Calculated properties

1. bare Rh(111) surface, ordered monolayer of the alkyne C8H6 (R-C≡CH → RCC* + ½ H2, R = phenyl): BEEF-vdW on rev-vdW-DF2 geometries (remark: this kind of calculation missed its lab check) SAM packing density with the lowest energy per adsorbate (3.22 vs 4.02 vs 4.6) 4.02 molecules/nm²
2. bare (101̄0) surface of GaN, ordered monolayer of the thiol C6H6S (R-SH → RS* + H*, R = phenyl, H* on a surface anion): BEEF-vdW on rev-vdW-DF2 geometries (remark: this kind of calculation missed its lab check) SAM packing density with the lowest energy per adsorbate (2.43 vs 3.04 vs 4.06) 2.43 molecules/nm²
3. bare Ir(111) surface, ordered monolayer of the phosphonic acid C12H27O3P (R-PO(OH)2 → RPO3* + H2, R = dodecyl): optB88-vdW on rev-vdW-DF2 geometries (remark: this kind of calculation missed its lab check) SAM packing density with the lowest energy per adsorbate (3.93 vs 4.49 vs 5.24) 4.49 molecules/nm²
4. bare Pt(111), ordered monolayer of the carboxylic acid C5H10O2 (R-COOH → RCOO* + ½ H2, R = butyl): r2SCAN+rVV10 on rev-vdW-DF2 geometries (remark: this kind of calculation missed its lab check) SAM packing density with the lowest energy per adsorbate (3.75 vs 4.28 vs 5) 4.28 molecules/nm²
5. bare rutile TiO2(110), ordered monolayer of the amine C18H39N (R-NH2 → RNH2*, R = octadecyl): optB88-vdW on rev-vdW-DF2 geometries (remark: this kind of calculation missed its lab check; sensitive to the slab's thickness; at one density or more, not every molecule is bonded to the surface) SAM packing density with the lowest energy per adsorbate (2.61 vs 3.49 vs 5.23) 2.61 molecules/nm²
6. bare (110) surface of RuAl, ordered monolayer of the phosphonic acid C6H7O3P (R-PO(OH)2 → RPO3* + H2, R = phenyl): r2SCAN+rVV10 on rev-vdW-DF2 geometries (remark: this kind of calculation missed its lab check; r2SCAN+rVV10's magnetism here may be an artefact; at one density or more, the molecules pull a cation off the surface, and may etch it) preferred areal density based on per-molecule energy (3.19 versus 3.99) 3.19 molecules/nm²
7. bare GeO₂(110) in the rutile structure, ordered monolayer of the sulfonic acid C6H6O3S (R-SO3H → RSO3* + H*, R = phenyl, H* on a surface anion): rev-vdW-DF2 (remark: this kind of calculation missed its lab check; sensitive to the slab's thickness; at one density or more, not every molecule is bonded to the surface; at one density or more, protons moved, so the layer isn't quite the equation's product) SAM packing density with the lowest energy per adsorbate (2.8 vs 3.74 vs 4.2) 2.80 molecules/nm²
8. bare (100) surface of TiN, ordered monolayer of the alcohol C4H10O (R-OH → RO* + ½ H2, R = butyl): r2SCAN+rVV10 on rev-vdW-DF2 geometries (remark: this kind of calculation missed its lab check) SAM packing density with the lowest energy per adsorbate (3.2 vs 3.74 vs 4.48) 3.20 molecules/nm²
9. bare MgO(100), ordered monolayer of the thiol C4H10S (R-SH → RS* + H*, R = butyl, H* on a surface anion): r2SCAN+rVV10 on rev-vdW-DF2 geometries (remark: this kind of calculation missed its lab check; at one density or more, protons moved, so the layer isn't quite the equation's product) SAM packing density with the lowest energy per adsorbate (3.25 vs 3.79 vs 4.55) 3.25 molecules/nm²
10. bare Ni(111) surface, ordered monolayer of the thiol C12H26S (R-SH → RS* + ½ H2, R = dodecyl): rev-vdW-DF2 (remark: this kind of calculation missed its lab check; at one density or more, not fully relaxed) SAM packing density with the lowest energy per adsorbate (3.85 vs 4.81 vs 5.5) 5.50 molecules/nm²
11. bare Cu(100) surface, ordered monolayer of the sulfonic acid C6H6O3S (R-SO3H → RSO3* + ½ H2, R = phenyl): BEEF-vdW on rev-vdW-DF2 geometries (remark: this kind of calculation missed its lab check) SAM packing density with the lowest energy per adsorbate (3.94 vs 4.51 vs 5.26) 3.94 molecules/nm²
12. bare Co(0001) surface, ordered monolayer of the thiol C18H38S (R-SH → RS* + ½ H2, R = octadecyl): BEEF-vdW on rev-vdW-DF2 geometries (remark: this kind of calculation missed its lab check) SAM packing density with the lowest energy per adsorbate (3.81 vs 4.76 vs 5.44) 5.44 molecules/nm²
13. bare (101̄0) surface of AlN, ordered monolayer of the thiol C2H6S (R-SH → RS* + H*, R = ethyl, H* on a surface anion): BEEF-vdW on rev-vdW-DF2 geometries (remark: this kind of calculation missed its lab check) SAM packing density with the lowest energy per adsorbate (2.59 vs 3.24 vs 4.32) 3.24 molecules/nm²
14. bare Au(111) surface, ordered monolayer of the alkyne C6H10 (R-C≡CH → RCC* + ½ H2, R = butyl): optB88-vdW on rev-vdW-DF2 geometries (remark: this kind of calculation missed its lab check; without the herringbone reconstruction) SAM packing density with the lowest energy per adsorbate (3.92 vs 4.58 vs 5.49) 3.92 molecules/nm²
15. Si(111), with one OH on each top Si atom, ordered monolayer of the aminosilane C12H29NSi (O-H* + R-SiMe2(NMe2) → O-SiMe2R* + HNMe2, R = octyl): BEEF-vdW on rev-vdW-DF2 geometries (remark: this kind of calculation missed its lab check; at one density or more, includes a rearrangement of the surface) SAM packing density with the lowest energy per adsorbate (2.23 vs 2.61 vs 3.13) 2.23 molecules/nm²
16. bare rutile SnO2(110), ordered monolayer of the phosphonic acid C12H11O3P (R-PO(OH)2 → RPO3H* + H*, R = biphenyl-4-yl, H* on a surface anion): BEEF-vdW on rev-vdW-DF2 geometries (remark: this kind of calculation missed its lab check; sensitive to the slab's thickness; at one density or more, not every molecule is bonded to the surface; at one density or more, protons moved, so the layer isn't quite the equation's product; at one density or more, a proton has passed between the heads, so the equation gives their average form) SAM packing density with the lowest energy per adsorbate (2.33 vs 3.11 vs 4.66) 2.33 molecules/nm²
17. bare ZrN(100), ordered monolayer of the phosphonic acid C18H39O3P (R-PO(OH)2 → RPO3H* + ½ H2, R = octadecyl): BEEF-vdW on rev-vdW-DF2 geometries (remark: this kind of calculation missed its lab check) SAM packing density with the lowest energy per adsorbate (3.18 vs 3.82 vs 4.77) 3.18 molecules/nm²
18. bare Mo(110) surface, ordered monolayer of the phosphonic acid C11H26NO3P (R-PO(OH)2 → RPO3H* + ½ H2, R = 11-aminoundecyl): BEEF-vdW on rev-vdW-DF2 geometries (remark: this kind of calculation missed its lab check) SAM packing density with the lowest energy per adsorbate (3.58 vs 4.09 vs 4.77) 4.77 molecules/nm²
19. bare tetragonal SrTiO3(001), SrO-ended, ordered monolayer of the amine C6H7N (R-NH2 → RNH2*, R = phenyl): BEEF-vdW on rev-vdW-DF2 geometries (remark: this kind of calculation missed its lab check; at one density or more, protons moved, so the layer isn't quite the equation's product) SAM packing density with the lowest energy per adsorbate (2.2 vs 3.3 vs 4.95) 2.20 molecules/nm²
20. bare WC(0001), ending in W, ordered monolayer of the carboxylic acid C7H6O2 (R-COOH → RCOO* + ½ H2, R = phenyl): rev-vdW-DF2 (remark: this kind of calculation missed its lab check; at one density or more, a carboxylate has bent over, and binds through its carbon too; at one density or more, a ring has leant over, and binds through its carbons) SAM packing density with the lowest energy per adsorbate (3.42 vs 3.9 vs 4.55) 3.90 molecules/nm²
21. bare Ag(111) surface, ordered monolayer of the phosphonic acid C10H6F17O3P (R-PO(OH)2 → RPO3* + H2, R = 1H,1H,2H,2H-perfluorodecyl): optB88-vdW on rev-vdW-DF2 geometries (remark: this kind of calculation missed its lab check) SAM packing density with the lowest energy per adsorbate (2.32 vs 2.78 vs 3.47) 3.47 molecules/nm²
22. clean wurtzite ZnO(101̄0), ordered monolayer of the amine C12H27N (R-NH2 → RNH2*, R = dodecyl): rev-vdW-DF2 (remark: this kind of calculation missed its lab check) SAM packing density with the lowest energy per adsorbate (2.98 vs 3.98 vs 4.47) 2.98 molecules/nm²
23. bare monoclinic ZrO2(001), ordered monolayer of C6H6O (R-OH → RO* + H*, R = phenyl, H* on a surface anion): rev-vdW-DF2 (remark: this kind of calculation missed its lab check) preferred areal density based on per-molecule energy (2.48 versus 3.73) 2.48 molecules/nm²
24. bare CoSi2(111), ending in a Si-Co-Si trilayer, ordered monolayer of the phosphonic acid C4H11O3P (R-PO(OH)2 → RPO3H* + ½ H2, R = butyl): optB88-vdW on rev-vdW-DF2 geometries (remark: this kind of calculation missed its lab check; at one density or more, a packing that reacted further is lower, so the layer may not last; at one density or more, a proton has passed between the heads, so the equation gives their average form; at one density or more, includes a rearrangement of the surface) preferred areal density based on per-molecule energy (3.28 versus 4.1) 4.10 molecules/nm²